{"formula": "Al3BSb2As2", "sg": "Pmm2, No. 25", "xc": "HSE", "calculated smallest direct gap [eV]": 0.677}
{"formula": "HfSSe", "case": "free-standing 2D crystal", "xc": "rSCAN", "calculated smallest direct gap [eV]": 1.953}